DFT results

Compound; Space group; System; Method; γ_surf [J/m2]
hexagonal AsPt; P6_3/mmc; (20-21)-oriented surface; DFT (r2SCAN); 0.54